| Formula | Symmetry | System | Functional | Remark | Result |
|---|---|---|---|---|---|
| β-gallia | - | C in an interstitial position, charge +2, C1 symmetry, local vibrational mode: the 2nd highest of 3, mainly a stretch of O-C | RPBE at r²SCAN's lattice | its lab check passed, but had no case like this | harmonic wavenumber 1238 cm-1 |
| alpha-cristobalite SiO2 (101) surface carrying 4.9 × 10¹⁴ single silanols/cm² | - | band of the Si-O stretch of OH bonded to Si (mixed with the bend of OH bonded to Si; motion of the slab's own bonds; 3 modes per cell) at the reacting site before the step O-H* + SiMe2(NMe2)2 → O-SiMe(NMe2)2* + CH4, cell area 1.6 nm² | rev-vdW-DF2 | such values missed their lab check in r2SCAN+rVV10 | harmonic wavenumber (intensity-weighted mean) 881 cm-1 |
| saturated AlN(10-10) with one Al–OH bond per topmost Al and one N–H bond per topmost N | - | band of the N-H stretch of weakly hydrogen-bonded NH bonded to three Al (6 modes per cell), cell area 0.9 nm² | rev-vdW-DF2 | - | harmonic wavenumber (intensity-weighted mean) 3220 cm-1 |
| β-Si3N4(0001) with 6.0 NH2 and 6.0 NH per nm² | - | band of the symmetric N-C stretch of CH3 bonded to N (mixed with the rock of CH3 bonded to N; one mode per cell) at the reacting site after the step N-H* + SiMe3(NMe2) → N-SiMe2(NMe2)* + CH4, 1.5 nm² cell | PBEsol | such values missed their lab check in r2SCAN+rVV10; the product may have lower forms | harmonic wavenumber 979 cm-1 |
| monoclinic hafnium dioxide | P2_1/c, #14 | complex of substitutional Al on the Hf site and H in an interstitial position, charge 0, C1 symmetry, local vibrational mode: the highest of 2, mainly a stretch of O-H | RPBE at r²SCAN's lattice | - | harmonic wavenumber 3491 cm-1 |
| gaseous VCl2 | - | name: vanadium dichloride | ωB97X-D3(BJ) | - | harmonic wavenumber (mode 1 of 4 in ascending order) 36 cm-1; harmonic wavenumber (mode 2 of 4 in ascending order) 40 cm-1; harmonic wavenumber (mode 3 of 4 in ascending order) 336 cm-1; harmonic wavenumber (mode 4 of 4 in ascending order) 493 cm-1 |
| 4H-SiC | P63mc | interstitial C, 4H polytype, charge +2, Cs symmetry, local vibrational mode: the highest of 2, mainly a stretch of C-C | HSE06 at r²SCAN's lattice | - | harmonic wavenumber 1795 cm-1 |
| clean Si(001)-2×1 | - | band of the antisymmetric Ge-H stretch of GeH2 bonded to Ge and Si (one mode per cell) at the reacting site after the step Ge2H6(g) → Ge2H5* + H* (at neighbouring atoms of two dimers in one row (bare Si and bare Si)), 2.4 nm² cell | r²SCAN+rVV10 | the product may have lower forms | harmonic wavenumber 2147 cm-1; anharmonic wavenumber (Morse estimate) 2069 cm-1; harmonic wavenumber with D in place of H 1530 cm-1 |
| bare Ru(0001) | - | band of the skeletal bend at C bonded to two C and N (mixed with the skeletal bend at CH bonded to two C and Ru; the 3rd highest in wavenumber of 3 such; one mode per cell) at the reacting site after the step aniline → NHPh* + H* (aniline dissociates at a bond to H), 1.0 nm² cell | rev-vdW-DF2 | such values missed their lab check in r2SCAN+rVV10; the product may have lower forms | harmonic wavenumber 394 cm-1 |
| hexagonal lanthanum(III) oxide | P-3m1, #164 | complex of H in an interstitial position and H in an interstitial position, charge +2, at a 4-fold site of O, C1 but nearly Cs symmetry, local vibrational mode: the highest of 6, shared by the defect's H and H | r2SCAN | - | harmonic wavenumber 3179 cm-1; harmonic wavenumber (D in place of H at both of the defect's H) 2322 cm-1; harmonic wavenumber (¹⁸O in place of ¹⁶O at an O 0.99 Å from the defect's H) 3171 cm-1 |
| wurtzite gallium mononitride | - | F in an interstitial position, charge -1, C3v symmetry, local vibrational mode: the 2nd highest of 4 found about its light atoms, mostly of atoms other than the defect's F, 2-fold degenerate | r2SCAN | further local modes may be missing | harmonic wavenumber 797 cm-1 |
| α-aluminium oxide | R-3c, #167 | complex of substitutional Cl on the O site and H in an interstitial position, charge 0, C1 symmetry, local vibrational mode: the 3rd highest of 3, a bend or wag of H across its bonds to Al and Al | PBEsol at r²SCAN's lattice | - | harmonic wavenumber (80-site cell, one k-point) 1253 cm-1 |
| gaseous SiF2Br⁻ | - | singlet, anion of: bromodifluorosilyl radical | ωB97X-D3(BJ) | - | harmonic wavenumber (mode 1 of 6 in ascending order) 171 cm-1; harmonic wavenumber (mode 2 of 6 in ascending order) 176 cm-1; harmonic wavenumber (mode 3 of 6 in ascending order) 312 cm-1; harmonic wavenumber (mode 4 of 6 in ascending order) 359 cm-1; harmonic wavenumber (mode 5 of 6 in ascending order) 731 cm-1; harmonic wavenumber (mode 6 of 6 in ascending order) 742 cm-1 |
| gaseous SeOCl⁺ | - | singlet, cation of: chlorooxoselenium | ωB97X-D3(BJ) | - | harmonic wavenumber (mode 1 of 3 in ascending order) 291 cm-1; harmonic wavenumber (mode 2 of 3 in ascending order) 509 cm-1; harmonic wavenumber (mode 3 of 3 in ascending order) 1124 cm-1 |
| hydroxylated monoclinic ZrO2(-111), with 4.5 bridging OH per nm² | - | band of the skeletal bend at Zr bonded to seven O (mixed with the skeletal bend at Mo bonded to Cl and four O; 3 modes per cell) at the reacting site after the step O-H* + MoO2Cl2 → O-MoO2Cl* + HCl, 1.3 nm² cell | r²SCAN+rVV10 | such values missed their lab check in r2SCAN+rVV10; the product may have lower forms; less sure, as it couples to atoms that were held | harmonic wavenumber (intensity-weighted mean) 505 cm-1; harmonic wavenumber with D in place of H 503 cm-1 |
| Ge(100)-(2×1) surface made up of H–Ge–Ge–OH dimers with all OH groups on one side of the row | - | band of the rock of CH2 bonded to C and N (mixed with the rock of CH3 bonded to C; the lower in wavenumber of 2 such; 2 modes per cell) at the reacting site after the step O-H* + Hf(NEtMe)4 → O-Hf(NEtMe)3* + HNEtMe, cell area 1.3 nm² | rev-vdW-DF2 | the product may have lower forms | harmonic wavenumber (intensity-weighted mean) 774 cm-1 |